DFT results

* Zn at the Σ5 (210)[001] symmetric tilt grain boundary in fcc Ir, 1.21 solute atoms per nm²: RPBE (remark: the same calculation in r2SCAN missed its lab check) lowest segregation energy E_seg,min with respect to the most stable solute site in bulk Ir (negative if bound) -0.35 eV